Computed values

compound & symmetry & theory & result \\
\hline
V3Se3I & P3m1 & r2SCAN+D4 & interlayer slip barrier per unit area 1.48 meV/Å^2 \\
tricalcium disilicate & Ima2 & r2SCAN meta-GGA & magnetization M 0.00 μB per atom \\